Computed values

[r²SCAN] Ir1 K1 Li6 O6 [R-3m, rhombohedral], neutral O vacancy, 28-atom cell: average nearest-neighbor outward relaxation at the defect site = 0.041 Å, largest host-atom relaxation distance = 0.552 Å
[r²SCAN] Al4 Co1 Ni2 Pt1 [I4/mmm, tetragonal], neutral Co antisite on the Pt site, 32-atom cell: average nearest-neighbor outward relaxation at the defect site = -0.064 Å, largest host-atom relaxation distance = 0.065 Å
[r2SCAN+D3(BJ)] Bi3 Sb1 Sc2 Te9 [P1, triclinic], neutral Te vacancy (site 6 of 9), 30-atom cell: average nearest-neighbor outward relaxation at the defect site = -0.062 Å, largest host-atom relaxation distance = 0.292 Å
[r2SCAN+rVV10] Sn4PtSe10 [P-3m1], neutral Sn vacancy (site 2 of 2), 45-atom cell (remark: doubtful: the cell's symmetry or starting geometry may have kept it from a lower structure): average nearest-neighbor outward relaxation at the defect site = -0.050 Å, largest host-atom relaxation distance = 0.856 Å
[r²SCAN] Al3 Ta1 Ti2 [Cmmm, orthorhombic], neutral Al vacancy (next to 4 Al, 4 Ta and 4 Ti), 36-atom cell: average nearest-neighbor outward relaxation at the defect site = -0.015 Å, largest host-atom relaxation distance = 0.095 Å
[r²SCAN] Ga8P7As [P1], neutral Ga vacancy (site 2 of 8), 32-atom cell: average nearest-neighbor outward relaxation at the defect site = -0.068 Å, largest host-atom relaxation distance = 0.100 Å
[r²SCAN] F6 K1 Mn1 Rb1 [F-43m, cubic], neutral Rb vacancy, 36-atom cell: average nearest-neighbor outward relaxation at the defect site = 0.044 Å, largest host-atom relaxation distance = 0.049 Å
[r²SCAN] Na2 Nb1 S4 V1 [P-6m2, hexagonal], neutral S vacancy (6-fold site), 32-atom cell: average nearest-neighbor outward relaxation at the defect site = -0.033 Å, largest host-atom relaxation distance = 0.035 Å
[r²SCAN] Al1 In6 P5 Sb2 [R3m, rhombohedral], neutral P vacancy (site 5 of 5), 42-atom cell: average nearest-neighbor outward relaxation at the defect site = -0.345 Å, largest host-atom relaxation distance = 0.480 Å
[PBEsol] Au1 Hg1 K1 S2 [P-1, triclinic], neutral S vacancy (site 1 of 2), 30-atom cell: average nearest-neighbor outward relaxation at the defect site = -0.356 Å, largest host-atom relaxation distance = 0.769 Å
[r²SCAN] Co2 Mg1 V1 [P4/mmm, tetragonal], neutral Co antisite on the vanadium site, 32-atom cell (remark: doubtful): average nearest-neighbor outward relaxation at the defect site = 0.001 Å, largest host-atom relaxation distance = 0.014 Å
[r²SCAN] Ca1 Co1 Ga4 [Pmma, orthorhombic], neutral Ga antisite on the Ca site, 24-atom cell: average nearest-neighbor outward relaxation at the defect site = -0.049 Å, largest host-atom relaxation distance = 0.146 Å